net ALD reaction RuCl4(g) + 4/3 SiH3CH3(g) → Ru(s) + 2 H2(g) + 4/3 SiCl3CH3(g) by CCSD(T) with measured sublimation enthalpies -> ΔH(298 K) of reaction -6.43 eV
SiCl2 adsorbed on Co/Si-terminated CoSi(100) by rev-vdW-DF2 -> change in zero-point energy upon adsorption 0.04 eV, q_Bader(ads) -0.10 e, work function change upon adsorption at one adsorbate per 1.17 nm² 0.25 eV, ω_max of the adsorbate (harmonic) 490 1/cm
the gas-phase ion-pair formation e⁻ + SnBr2I → SnBrI⁺ + Br⁻ + e⁻ by ωB97M-V//ωB97X-D3(BJ) (remark: not checked against measurements) -> 0 K thermochemical limit for the reaction 7.28 eV
ScF3(100) at its fivefold site, reaction Sc* + 3 F* + 2 HNMe2(g) → Sc vacancy + ScF(NMe2)2(g) + 2 HF(g) at a top Sc atom (originally bonded to 5 F), A = 1.62 nm² per surface cell by ωB97M-V//r2SCAN+rVV10 (remark: r2SCAN+rVV10 missed its lab check on which materials etch; the vacancy's form may be peculiar to r2SCAN+rVV10) -> ΔE_rxn per atom removed (overall reaction) 8.10 eV
C3H7NO3 in water, singlet, protonated at alcohol O and amine N; ligand, in any protonation state: L-serinate by ωB97M-V/SMD//B3LYP-D4 with no outer waters -> most negative IAO atomic charge among the donor atoms -0.75 e, max q_IAO(H) 0.405 e
gaseous CI3, name: triiodomethyl radical by r2SCAN-D4//ωB97X-D3(BJ) (remark: not checked against measurements) -> IP_vert 7.41 eV, vertical electron affinity 1.12 eV, EA (adiabatic) 2.41 eV, vertical detachment energy of the anion 3.03 eV
gas-phase reaction Zr(vinyl)4 → Zr(vinyl)3 + vinyl by ωB97M-V//PBE0-D3(BJ) in PySCF (remark: not checked against measurements) -> BDE_298 314.4 kJ mol⁻¹
Si–O bond cleavage in Si(OH)3-OSi(OH)3 (a cluster model of SiO2) by HF2⁻ in aqueous solution, 1 further explicit water, etchant at 1 mol/L, associative path by PBE0-D3(BJ)/SMD//B3LYP-D4 (remark: this method missed its lab check; the change with temperature is unreliable; with so few waters the separated reactants lie too high, so the etchant seems too reactive) -> log₁₀(k_TST/s⁻¹) per bond (80 °C, [etchant] = 1 M) 6.2